First-principles data

According to GAM, a neutral vacant hafnium site (site 1 of 2) in Hf<sub>4</sub>In<sub>2</sub>N<sub>7</sub>Sc [C2/m] (28-atom cell) has a density of states within about 0.4 eV of the Fermi level of 0.176 states/eV per atom.

At the OFR2 level, substitutional molybdenum on the tantalum site in AlNb<sub>2</sub>Ta [P4/mmm] (1 in 8) shows a density of states within about 0.4 eV of the Fermi level of 0.707 states/eV per atom.

At the DFT (PBEsol) level, substitutional ruthenium on the lead site in O<sub>2</sub>Pb [Pnma] (1 in 8) shows a density of states within about 0.4 eV of the Fermi level of 0.171 states/eV per atom.

According to OFR2, a neutral carbon interstitial in IrO<sub>4</sub>Ru [Cmmm] (24-atom cell) has a density of states within about 0.4 eV of the Fermi level of 0.446 states/eV per atom.

According to BEEF-vdW, a neutral Bi vacancy in ZrBi [P213] (32-atom cell) has a density of states within about 0.4 eV of the Fermi level of 0.660 states/eV per atom.

At the DFT (r2SCAN) level, Ba2Pt6GaGe [R-3m] shows a density of states within about 0.4 eV of the Fermi level of 0.369 states/eV per atom.

According to MS-B86bl, a neutral Sb-on-V antisite in NbVGe2Sb2 [P4mm] (24-atom cell) has a density of states within about 0.4 eV of the Fermi level of 0.422 states/eV per atom.

According to DFT (r2SCAN), substitutional tantalum on the titanium site in Au<sub>3</sub>Ni<sub>2</sub>Ti<sub>3</sub> [P-62m] (1 in 9) (remark: doubtful: the average over energy may be far from the value at the Fermi level itself, and can even change the other way) has a density of states within about 0.4 eV of the Fermi level of 0.787 states/eV per atom.

At the DFT (LDA) level, AgAl [R-3m] shows a density of states within about 0.4 eV of the Fermi level of 0.278 states/eV per atom.

According to DFT (PBEsol), a neutral vacant copper site in Ca<sub>2</sub>Cu<sub>2</sub>Mg [P-3m1] (30-atom cell) has a density of states within about 0.4 eV of the Fermi level of 0.672 states/eV per atom.

At the DFT (r2SCAN) level, neutral nickel on the sulfur site (next to 4 Co) in Co<sub>4</sub>NiS<sub>8</sub>V [R3m] (28-atom cell) shows a density of states within about 0.4 eV of the Fermi level of 0.252 states/eV per atom, a spin polarisation near the Fermi level of -9.02 %, a net spin moment of the cell of 5.998 μB and a largest spin moment on one atom of 2.181 μB.

At the rev-vdW-DF2 level, Hf<sub>4</sub>N<sub>2</sub>Si [Cmcm] shows a density of states within about 0.4 eV of the Fermi level of 0.359 states/eV per atom.

According to DFT (PBEsol), substitutional gold on the chromium site in L12 CrPt<sub>3</sub> (12.5% Au) has a density of states within about 0.4 eV of the Fermi level of 1.093 states/eV per atom, a spin polarisation near the Fermi level of 53.27 %, a net spin moment of the cell of 17.21 μB and a largest spin moment on one atom of 2.748 μB.

According to DFT (r2SCAN), neutral rhodium on the gallium site in GaRh<sub>4</sub>Sc<sub>2</sub>Zn [P4/mmm] (32-atom cell) has a density of states within about 0.4 eV of the Fermi level of 0.485 states/eV per atom.

At the DFT (r2SCAN) level, the neutral arsenic self-interstitial in As<sub>4</sub>Zr<sub>7</sub> [P-1] (44-atom cell) (remark: doubtful: the average over energy may be far from the value at the Fermi level itself, and can even change the other way) shows a density of states within about 0.4 eV of the Fermi level of 0.569 states/eV per atom.

According to HISS, AuCuSn<sub>2</sub> [P1] has a density of states within about 0.4 eV of the Fermi level of 0.307 states/eV per atom.